Computed values

crystal  symmetry  case  method  remark  result
CdP2  Pna21  at 3 GPa  GGA-PBEsol  -  hole effective mass (harmonic mean over directions) 0.520 m₀
GeH2F2  C2/m  -  MS0  doubtful  hole effective mass (harmonic mean over directions) 2.312 m₀
ordered ZnSe0.5Te0.5  P3m1  -  GGA-PBEsol  -  hole effective mass (harmonic mean over directions) 0.280 m₀
Rb2I3BrF2  Cmcm  Amm2 order with 50% unlike pairs  GGA-PBEsol  -  hole effective mass (harmonic mean over directions) 1.209 m₀; ω_max(Γ) of the simulation cell 307.3 1/cm; energy difference ΔE with respect to the I4mm ordered configuration -3.300 meV per atom
IrTe6Br3  R-3c  +1.5% uniaxial strain along [0001], other dimensions held  rev-vdW-DF2  -  hole effective mass (harmonic mean over directions) 0.622 m₀; energy relative to the unstrained structure 1.191 meV per atom; axial stress under uniaxial loading (tensile positive) 0.871 GPa
C16H14IN3O2  P1  -  HSE06+D3(BJ)  doubtful  hole effective mass (harmonic mean over directions) 6.406 m₀
CSe2  P4_2/mnm  at 3 GPa  HLE17  doubtful  hole effective mass (harmonic mean over directions) 0.724 m₀
Cu2MnHfS4  I-42m  +2% biaxial strain in the (010) plane, other dimensions held  HSE  -  hole effective mass (harmonic mean over directions) 1.379 m₀; largest local magnetic moment (spin contribution) 4.493 μ_B; energy relative to the unstrained structure 7.389 meV per atom; ⟨σ∥⟩ (tension positive) 2.727 GPa